Simulation summary

r²SCAN+U+rVV10 predicts that CuNi2O3 (space group C2/m, monoclinic) has a ΔHf of -1.08 eV/atom.

r²SCAN+rVV10 gives Rh3IrS6 (space group P-1, triclinic) a ΔHf of -0.62 eV/atom.

DFT-HSE06 gives MgPd3O6 (space group Cmmm, orthorhombic) a ΔHf of -0.87 eV/atom.

r²SCAN+rVV10 predicts that Mg3Cd5Sb8 (space group P1) has a ΔHf of -0.18 eV/atom.

DFT-r2SCAN gives PtSi2 (space group Fm-3m, cubic) a ΔHf of -0.42 eV/atom.

r²SCAN+U predicts that Sr7Mn4O13 (space group P21/c, monoclinic) has a ΔHf of -2.71 eV/atom.

DFT-r2SCAN predicts that Hf2AlC MAX phase has a ΔHf of -0.77 eV/atom.

DFT-r2SCAN gives CsRbAu2 (space group Fm-3m) a ΔHf of -0.32 eV/atom.

DFT-r2SCAN predicts that Sc2TcAl (space group Fm-3m, cubic) has a ΔHf of -0.40 eV/atom.

r²SCAN+rVV10 predicts that KMgBr3 (space group Cmcm) has a ΔHf of -1.82 eV/atom.

rev-vdW-DF2 gives ZnAs2Cl2 (space group P-3m1, trigonal) a ΔHf of -0.73 eV/atom.

r²SCAN+rVV10 predicts that La5Sb38As5 (space group P4/mmm) (no spin) has a ΔHf of -0.33 eV/atom.

DFT-r2SCAN predicts that VCoB3 (space group Cmcm, orthorhombic) has a ΔHf of -0.60 eV/atom.

DFT-HSE06 gives ZrTiRu2Rh2Al2 (space group R-3m) a ΔHf of -1.19 eV/atom.

DFT-r2SCAN predicts that ScGeO (space group P4/nmm, tetragonal) has a ΔHf of -2.25 eV/atom.

r²SCANh gives Pb3Cd2O8 (space group P63mc, hexagonal) a ΔHf of -1.02 eV/atom.

DFT-r2SCAN predicts that MoNiB2 (space group Pnma, orthorhombic) has a ΔHf of -0.42 eV/atom.

DFT-r2SCAN predicts that RuIr2O6 (space group P42/mnm) has a ΔHf of -1.04 eV/atom.

DFT-r2SCAN predicts that VCrPdAu (space group I-4m2, tetragonal) has a ΔHf of -0.17 eV/atom.

DFT-r2SCAN predicts that TmTa5B12 (space group Pmmm, orthorhombic) has a ΔHf of -0.74 eV/atom.

optB86b-vdW predicts that LiB2C2 (space group P-3m1, trigonal) has a ΔHf of -0.04 eV/atom.

DFT-r2SCAN gives VCoSi (space group F-43m) a ΔHf of -0.53 eV/atom.

DFT-r2SCAN gives arsenopyrite-type FeAsSe a ΔHf of -0.20 eV/atom.

r²SCAN+U gives KNiO2 (space group Pbca, orthorhombic) a ΔHf of -1.20 eV/atom.